Simulation summary

Formula, Space group, System, Method, Remark, Result
MoTiW2Se8, Pmm2, "neutral W_i defect, 24-atom simulation cell", vdW-DF-cx, "doubtful: the cells may differ in a second way, such as a distortion that only some of them made, so their differences needn't come from the stated change", density of states within about 0.4 eV of the Fermi level 0.405 states/eV per atom
CdBa2PoO6, Fm-3m, "I_Po defect, 1/4 substitution", TASK, -, computed widest gap near the Fermi level 1.462 eV; computed gap between filled and empty levels 0.000 eV
Mo2FeKO8, P-3, -, DFT (r2SCAN), -, largest spin moment on one atom 4.076 μB
Pd5MnAs, P4/mmm, -, DFT (r2SCAN), -, lattice constant a 3.965 Å; lattice constant c 6.932 Å
ReWS4, P-1, "sheet, N = 2 layers", DFT (r2SCAN), doubtful: the gap is so narrow that the bands may be crossed or inverted, computed smallest direct gap 0.349 eV
GeSi8C, Cm, -, DFT (PBEsol), -, bulk modulus 101 GPa
Zn2HgMg2Se5, R3m, -, DFT (PBEsol), -, hole mass (harmonic mean over directions) 0.240 m_e
Mn5Si, P4/mmm, -, DFT (PBEsol), without LO-TO splitting, top optical phonon 380 cm-1
Al6InScN8, P3m1, "neutral V_N defect (site 6 of 8), 64-atom simulation cell, with respect to the elemental phases", DFT (r2SCAN), -, defect formation energy 5.74 eV
LaAuZn2In, I-4m2, "Pb substituting for In, 1 in 5", BEEF-vdW, -, density of states within about 0.4 eV of the Fermi level 0.631 states/eV per atom
CoNb4As, P4/mcc, "neutral As_Nb defect, 24-atom simulation cell", DFT (PBEsol), -, density of states within about 0.4 eV of the Fermi level 0.814 states/eV per atom
YbNi4P2, P42/mnm, "(001) surface, 8.8 Å film", DFT (PBEsol), -, density of states within about 0.2 eV of the Fermi level 1.209 states/eV per atom